{"formula": "ZnPbSrSb₂", "sg": "Cmc2₁, orthorhombic", "xc": "TPSS", "remark": "doubtful: it includes the strain energy of another functional's geometry", "formation enthalpy [eV atom⁻¹]": -0.42}
{"formula": "HgK₂SiTe₄", "sg": "I4̄2m, tetragonal", "xc": "PET-MAD-S 1.6 (machine-learned potential)", "formation enthalpy [eV atom⁻¹]": -0.69}
{"formula": "Sn₄Ca₂Ba", "sg": "Immm, orthorhombic", "xc": "BEEF-vdW", "formation enthalpy [eV atom⁻¹]": -0.57}
{"formula": "In₂NiIr₂Ti₃Si", "sg": "Amm2, orthorhombic", "xc": "SevenNet-l3i5 (machine-learned potential)", "formation enthalpy [eV atom⁻¹]": -0.64}
{"formula": "W₂MoHfSi₄", "sg": "Pmmm, orthorhombic", "xc": "GGA-PBEsol", "formation enthalpy [eV atom⁻¹]": -0.09}
{"formula": "La₄Ca₄Sb₃As", "sg": "Amm2, orthorhombic", "xc": "r²SCAN", "formation enthalpy [eV atom⁻¹]": -1.05}
{"formula": "SnHf₂Se₆", "sg": "C2/m, monoclinic", "xc": "BEEF-vdW", "formation enthalpy [eV atom⁻¹]": -0.97}
{"formula": "Sn₃TiSe₈", "sg": "P3̄m1, trigonal", "xc": "PET-OMat-S (machine-learned potential)", "remark": "doubtful: it includes the strain energy of another functional's geometry", "formation enthalpy [eV atom⁻¹]": -0.50}